Simulation summary

| Compound | Space group | Functional | DOS at the Fermi level (SOC included) [per eV per atom] |
|---|---|---|---|
| Na2Pd2NpS4 | C2/m | DFT (r2SCAN) | 0.33 |
| Na3Li2UO6 | C2/m | DFT (r2SCAN) | 0.40 |
| Sc3RuIn3Sn2 | P-62m | DFT (r2SCAN) | 0.24 |
| Al6Au2Pt | Immm, No. 71 | DFT (r2SCAN) | 0.33 |